First-principles data

PBEsol predicts that a Cr_Si center in sillimanite (Al2SiO5) (on 1 of 4 sublattice sites) has a total spin moment ms of the cell of 2 Bohr magnetons and a maximum local spin moment of 1.402 Bohr magnetons.